Simulation summary

At the transition-state theory on r2SCAN+rVV10 level, the reaction [C2H6N]* + MoCl5 → Cl* + [C2H6N]MoCl4 at a full inhibitor layer of (dimethylamino)trimethylsilane (bound by SiMe3(NMe2) → SiC3H9* + C2H6N*; 0.7 per nm²) on dried amorphous SiO2, with strained, exposed Si and 1.4 free OH per nm² (1.45 nm² cell, gas at 10 Pa) (remark: not checked against measurements; one patch of a glass that a learned potential made; the slab has a lower form; with estimated vibrations) shows an E<sub>a</sub>(from adsorbed state, 400 °C) in the Arrhenius rate law of 1.47 eV, a log10 of the attempt frequency for reaction from the adsorbed state in s⁻¹ at 400 °C of 11.6, a log10 of the rate constant from the adsorbed state in s⁻¹ at 400 °C of 0.6, a base-10 logarithm of the reverse rate coefficient in s⁻¹ at 400 °C of 1.6 and a decadic logarithm of the reaction probability per incident molecule at 400 °C of -10.4. According to transition-state theory on ωB97M-V//r2SCAN+rVV10, the reaction N-H* + AlHMe2 → N-AlMe2* + H2 (AlHMe2 = hydridodimethylaluminium) on amorphous Si3N4 with 4.3 NH2 and 4.3 NH per nm² (1.16 nm² cell, gas at 10 Pa) (remark: r2SCAN+rVV10 missed its lab check on sticking probabilities; a higher saddle may lie on the way; its edge-sharing tetrahedra may be unusually reactive; one patch of a glass that a learned potential made; the slab has a lower form) has an E<sub>a</sub>(from adsorbed state, 250 °C) in the Arrhenius rate law of 0.86 eV, a log10 of the rate constant from the adsorbed state in s⁻¹ at 250 °C of 4.8, a base-10 logarithm of the reverse rate coefficient in s⁻¹ at 250 °C of 9.4 and a decadic logarithm of the reaction probability per incident molecule at 250 °C of 0.0.